{"formula": "c-BN", "case": "pair made of carbon substituting for nitrogen and oxygen substituting for nitrogen, charge +1, spin 1/2, about C1 symmetry, nucleus: B with 3 N at 1.56 to 1.59 Å and 1 C at 1.57 Å, 1.57 Å from the atom with the most spin", "xc": "HSE06", "¹¹B nuclear quadrupole coupling eQV_zz/h [MHz]": -1.15, "nuclear quadrupole coupling asymmetry η": 0.29, "spin-up minus spin-down electron count in the atom's Voronoi cell [electrons]": 0.003, "s-orbital spin population in the atom's PAW sphere [electrons]": -0.002, "PAW-sphere p spin population of the atom [electrons]": -0.002}
{"formula": "zircon-type HfSiO4", "case": "pair made of boron substituting for silicon and fluorine substituting for oxygen, charge -1, spin 1/2, about Cs symmetry, nucleus: B with 3 O at 1.44 to 1.46 Å, part of the defect and with the most spin", "xc": "r2SCAN on HSE06 geometries", "remark": "this charge is never the stable one; the sign means little, as η is near 1", "¹¹B nuclear quadrupole coupling eQV_zz/h [MHz]": -0.56}